Simulation summary

[HSE06] HfZr2Pd (space group P4/mmm, No. 123): computed band gap = 0.0 eV